According to GGA-PBEsol, FeCo (#221) (in shear on (110) along [1-11], other stresses relaxed) has a strain energy (at 1.4% shear strain) of 0.5 meV/atom, a strain energy (at 3.5% shear strain) of 3.0 meV/atom, a strain energy (at 7% shear strain) of 11.8 meV/atom, a strain energy (at 10.5% shear strain) of 25.4 meV/atom, a strain energy (at 14% shear strain) of 42.3 meV/atom and a strain energy (at 16.2% shear strain) of 53.5 meV/atom.
At the LC-ωPBE-D3(BJ)/SMD//B3LYP-D4 level, Si–Ge bond cleavage in SiH2(GeH3)-GeH3 (a cluster model of SiGe) by HF2⁻ in aqueous solution (4 further explicit waters, etchant at 1 mol/L, associative path) (remark: this method missed its lab check) shows a Gibbs energy of the product complex relative to the separated reactants (25 °C) of -39.9 kJ/mol.
At the r2SCAN+rVV10 level, a loss peak (mostly the O-H stretch of OH bonded to two Hf) in the infrared difference spectrum (after less before, reacting groups only, field normal to the surface, 20 cm-1 line width) of the step O-H* + HfCp2Cl2 → O-Hf(C5H5)2Cl* + HCl on hydroxylated monoclinic HfO2(-111) slab carrying 2.3 bridging and 2.3 terminal OH groups per square nanometer (1.3 nm² cell) (remark: such values missed their lab check in r2SCAN+rVV10; other bonds also changed, which the equation doesn't show; the product may have lower forms) shows a harmonic wavenumber of 3762 cm-1.
According to r2SCAN molecular dynamics, one impact of a neutral 50 eV Ar atom on non-crystalline SiO2 with Si-CH3 groups at 4.1 per nm² (incident along the normal, on a line that passes 0.98 Å from H 1.2 Å above the top and 1.54 Å from H 1.4 Å above the top, slab at 0 K, depths below the host's highest atom, negative above it) (remark: the slab is thin for this impact; one trajectory, not a mean; a learned potential made the glass) has a depth of the projectile (at 27.8 fs) of -0.21 Å, a depth of the projectile (at 33 fs) of 0.39 Å, a depth of the projectile (at 60.3 fs) of 3.00 Å, a depth of the projectile (at 103.3 fs) of 5.70 Å, a depth of the projectile (at 187.6 fs) of 7.93 Å and a depth of the projectile (at 269.8 fs) of 10.86 Å.
At the HSE06 on r2SCAN geometries (VASP) level, substitutional Y solute on the B site at a coherent (111) twin boundary in BP (#216) (a rotation twin, charge 0, relative to its site in the bulk) (remark: not checked against measurements; a lower structure may be missing) shows a site energy (1.0 Å from the fault's middle towards the anion face, in hexagonal stacking) of 0.068 eV and a site energy (1.6 Å from the fault's middle towards the cation face, in cubic stacking) of -0.321 eV.
At the HSE06 on r2SCAN geometries level, a Zn atom (neighbours O at 1.87, 1.94, 1.97 and 2.03 Å; nearest metal Zn at 2.77 Å; 3.44 Å from the defect) at an O vacancy (charge +2; the missing O was bonded to 1 In and 3 Zn; nearest metals Zn at 1.9 Å, Zn at 2.1 Å, In at 2.5 Å, Zn at 2.6 Å and Zn at 3.1 Å) in a-InGaZnO (In:Ga:Zn = 2:1:3) (remark: such values missed their lab check; a learned potential made the glass) shows a quadrupole coupling C_Q of ⁶⁷Zn of -17.7 MHz and a field-gradient asymmetry η of 0.31.
According to HSE, an interstitial hydrogen atom in zincblende InP (charge 0, spin 1/2, about C3v symmetry, nucleus: P with 1 H at 1.46 Å and 3 In at 2.57 Å, 3.02 Å from the atom with the most spin) (remark: this charge is never the stable one) has a net spin on the atom (in its Voronoi cell) of 0.083 electrons, a net s spin on the atom (in its PAW sphere) of 0.012 electrons, a net p spin on the atom (in its PAW sphere) of -0.021 electrons and a net d spin on the atom (in its PAW sphere) of 0.027 electrons.
At the HSE06-D3(BJ)//r2SCAN+rVV10 level, the reaction Ga(C2H5)3* → Ga vacancy + Ga(C2H5)3(g) at a top Ga atom (originally bonded to 5 F) on five-coordinate site of GaF3(01-12) (2.01 nm² cell) (remark: not checked against measurements; a state may be metastable) shows a desorption energy of the etch product of 2.17 eV.
According to HSE06 on r2SCAN+rVV10 geometries, perovskite SrZrO3 with 1 Mg for Zr and 1 W for Zr in 8 formula units (lowest arrangement found, stress-free, space group P-1) (remark: not checked against measurements) has a calculated band gap of 3.6 eV.
At the LAK on r2SCAN geometries level, an O atom (neighbours Zn at 1.89 Å (which has 4 O), Zn at 1.96 Å (4 O), Zn at 2.07 Å (5 O), In at 2.24 Å (6 O); 3.65 Å from the defect) at an O vacancy holding one H (charge -1; as H on metal; the missing O was bonded to 2 In and 2 Zn; nearest metals Zn at 1.8 Å, In at 2.3 Å, In at 2.4 Å, Zn at 2.7 Å and Zn at 3.6 Å) in amorphous In-Zn oxide (In:Zn = 1:5) (remark: such values missed their lab check; a learned potential made the glass; it may ionize in a larger cell; metals trap two of the electrons, and in HSE06 such forms are almost never as stable as charge +1) shows a quadrupole coupling C_Q of ¹⁷O of -2.74 MHz and a field-gradient asymmetry η of 0.54.
According to r2SCAN+rVV10, the reaction H2O(g) → O(surface) + H2(g) on ZrN(100) slab, initially bare, with O surface coverage of 4.8 atoms per square nanometre (0.84 nm² cell) (remark: not checked against measurements; a rebuilt layer, which a real surface needn't reach) has a mean reaction energy (from zero up to this coverage) of -1.83 eV.
According to rev-vdW-DF2, the band of the rock of NH2 bonded to two Rh (2 modes per cell) at the reacting site after the step N2H4 → NH2* + NH2* (N2H4 dissociates at its N-N bond) on clean Rh(111) (1.0 nm² cell) (remark: such values missed their lab check in r2SCAN+rVV10; the product may have lower forms) has a harmonic wavenumber (intensity-weighted mean) of 634 cm-1.